First-principles data

crystal & functional & remark & result \\
\hline
GaSb/Hg$_{0.3125}$Zn$_{0.125}$Cd$_{0.375}$Mg$_{0.1875}$Se on GaSb(110) & HSE06 + spin-orbit coupling & - & hole barrier from the first layer into the second 1.32 eV; theoretical first layer's gap 0.593 eV; theoretical second layer's gap 1.14 eV \\
Ga$_{0.6875}$In$_{0.3125}$Sb/Ga$_{0.5}$In$_{0.5}$Sb on In$_{0.25}$Al$_{0.75}$Sb(001) & HSE06 + spin-orbit coupling & - & hole barrier from the first layer into the second -0.0265 eV; theoretical first layer's gap 0.255 eV; theoretical second layer's gap 0.271 eV \\
Ga$_{0.5625}$Al$_{0.4375}$Sb/ZnTe$_{0.875}$Se$_{0.125}$ on GaSb(110) & HSE06 + spin-orbit coupling & - & hole barrier from the first layer into the second 0.675 eV; theoretical first layer's gap 1.11 eV; theoretical second layer's gap 1.75 eV \\
GaP$_{0.1875}$As$_{0.8125}$/Hg$_{0.25}$Zn$_{0.1875}$Mg$_{0.5625}$S on GaAs(110) & HSE06 + spin-orbit coupling & - & hole barrier from the first layer into the second 1.70 eV; theoretical first layer's gap 1.43 eV; theoretical second layer's gap 2.76 eV \\
In$_{0.625}$Al$_{0.375}$As$_{0.3125}$P$_{0.6875}$/MgSe$_{0.3125}$S$_{0.6875}$ on GaAs(110) & HSE06 + spin-orbit coupling & - & hole barrier from the first layer into the second 1.86 eV; theoretical first layer's gap 1.79 eV; theoretical second layer's gap 3.99 eV \\
GaSb0.5As0.5/In0.5Al0.5As0.9375Sb0.0625 on GaSb0.5As0.5(001) & HSE06 + spin-orbit coupling & - & hole barrier from the first layer into the second 0.533 eV; theoretical first layer's gap 0.754 eV; theoretical second layer's gap 1.27 eV \\
Ga0.8125Al0.1875N/In0.125Al0.5Ga0.375N on Ga0.8125Al0.1875N(0001) & HSE06 + spin-orbit coupling & this method failed a lab check: barrier for holes & hole barrier from the first layer into the second -0.0187 eV \\
Ag$_{0.5}$K$_{0.5}$NbO$_{3}$/AgNbO$_{3}$ on SrTiO$_{3}$(001) & a dielectric-dependent hybrid + spin-orbit coupling & - & hole barrier from the first layer into the second -0.394 eV; theoretical first layer's gap 2.59 eV; theoretical second layer's gap 2.18 eV \\
BiSc$_{0.25}$Ga$_{0.75}$O$_{3}$/KSb$_{0.5}$Nb$_{0.5}$O$_{3}$ on SrTiO$_{3}$(001) & a dielectric-dependent hybrid + spin-orbit coupling & - & hole barrier from the first layer into the second 1.22 eV; theoretical first layer's gap 3.30 eV; theoretical second layer's gap 4.95 eV \\
PbSnO$_{3}$/BaTi$_{0.75}$Sn$_{0.25}$O$_{3}$ on PbSnO$_{3}$(001) & a dielectric-dependent hybrid + spin-orbit coupling & - & hole barrier from the first layer into the second 0.578 eV; theoretical first layer's gap 3.00 eV; theoretical second layer's gap 3.43 eV \\
GaN/In$_{0.1875}$Al$_{0.125}$Ga$_{0.6875}$N on GaN(0001) & HSE06 + spin-orbit coupling & this method failed a lab check: barrier for holes & hole barrier from the first layer into the second -0.113 eV \\
Ga$_{0.6875}$Al$_{0.3125}$N/Al$_{0.9375}$In$_{0.0625}$N on AlN(0001) & HSE06 + spin-orbit coupling & this method failed a lab check: barrier for holes & hole barrier from the first layer into the second 0.424 eV \\